Ag4NiF6 (P4/mnc, no. 128); r2SCAN+U; volume 13.8 A^3/atom
Ba2Pd6ZnGe (C2/m); DFT (r2SCAN); volume 21.7 A^3/atom
CaMg5Sn2 (Immm, no. 71); DFT (r2SCAN); volume 25.6 A^3/atom
HfZrMnCo (P4mm, no. 99); DFT (r2SCAN); volume 17.2 A^3/atom